DFT results

B2 Ga1 P2 Sb1(11-20) slab (P3m1, #156), d_slab = 7.2 Å
functional: r²SCAN
ionization potential (IP): 5.06 eV

Mo1 Pt2 Si3 (Pmc21, #26), vanadium dopant on a Mo site, substituted fraction x = 1/4
functional: r²SCAN
electronic density of states near the Fermi level (within about 0.4 eV): 0.194 states/eV per atom

MgLa2Ga2, (100) film, about 8 Å thick (on the ordered crystal's own axes), with Si for the outermost Ga
functional: HSE06
computed band gap Eg: 0.00 eV

full-Heusler Co2MnGa, neutral vacancy on the Co sublattice, 32 atoms/cell
functional: PBEsol
remark: doubtful
net magnetic moment of the simulation cell (spin only): 30.71 μ_B

Mn2B (dimanganese boride) (I4/mcm, #140), Mo dopant on a Mn site, substituted fraction x = 1/16
functional: PBEsol
cell length a: 5.044 Å
lattice constant c: 4.125 Å
average of the 15 shortest interatomic distances from the doping site: 2.504 Å
ΔV/V (per-atom volumes): 2.882 %

Al1 Cu1 Pt1(11-20) slab (P-3m1, #164), d_slab = 8.5 Å
functional: vdW-DF2
remark: doubtful
E_vac − EF: 5.18 eV

Au1 Li1 P2 (C2/m, #12), Zn dopant on an Au site, substituted fraction x = 1/12
functional: r²SCAN
computed largest eigenvalue gap in the neighborhood of the Fermi level: 0.268 eV
computed energy gap between occupied and unoccupied states: 0.000 eV

Al1 Ga2 O6 Sc1 (C2/c, #15)
functional: r²SCAN
direction-averaged hole mass mh (harmonic mean): 2.213 m0

TaNbMo4P6 (P-6m2), neutral Mo vacancy (site 1 of 2), 48-atom cell
functional: r²SCAN+SOC
electronic density of states near the Fermi level (within about 0.4 eV): 0.408 states/eV per atom

SnSi2Ge6C (Cm)
functional: PBEsol
polycrystalline longitudinal elastic wave velocity vl: 5.428 km/s
transverse sound velocity vt of the polycrystalline aggregate: 3.216 km/s
Debye temperature derived from elastic moduli: 386.4 K

F6 Mo1 Sr1 (P312, #149)
functional: r²SCAN
cell length a: 5.392 Å
lattice constant c: 5.355 Å

ZrWN2 (P-6m2), H substituting for N (next to 2 W and 3 Zr), 1 in 16
functional: HISS
electronic density of states near the Fermi level (within about 0.4 eV): 0.264 states/eV per atom